DFT results

Within DFT (r2SCAN), Ga at the bcc Mo Σ9 (114)[1-10] symmetric tilt GB (1 solute atom per 0.84 nm²) (remark: this method missed its lab check) is found to have a segregation energy from a substitutional site in bulk Mo (negative if bound) (most stable site) of -0.81 eV.
Within r2SCAN+rVV10, Zn solute at the Mo(110)∥BLG coincidence-lattice interface (substituting for Mo 1.1 Å from the interface plane, one solute atom per 1.12 nm², matched at 16:22 surface cells, rotated by 6.2°, graphene strained by -0.1% and -2.6%) (remark: not checked against measurements; an idealized interface, with no sites tried inside the graphene) is found to have a segregation energy from a substitutional site in bulk Mo (negative if bound) of -0.81 eV.
As-segregated Mo(001)/TiN(001) coincidence interface (solute in place of Mo, 1.8 Å away from the interface plane, areal density one solute per 0.79 nm², 8:9 cell matching, rotation angle 45°, TiN in-plane strains of -0.7% and -0.7%) was studied in DFT (r2SCAN) (remark: not checked against measurements; an idealized interface, with no sites tried inside the TiN), where its segregation energy from a substitutional site in bulk Mo (negative if bound) equals -2.22 eV.
Within DFT (r2SCAN), Mg at the Mo(110)/Si-terminated 3C-SiC(111) coincidence interface (substituting on the most compressed Mo site, one solute atom per 0.84 nm², matched at 6:5 surface cells, rotated by 19.5°, SiC strained by 2.3% and 0.2%) (remark: not checked against measurements; an idealized interface, with no sites tried inside the SiC) is found to have a segregation energy from a substitutional site in bulk Mo (negative if bound) of 0.23 eV.